{"formula": "CrS", "sg": "Cmcm", "xc": "DFT-r2SCAN", "enthalpy of formation [eV/atom]": -0.9, "experiment": "CrS (phase not stated): formation enthalpy = -155.7 kJ/mol, or -0.8069 eV/atom (298 K)"}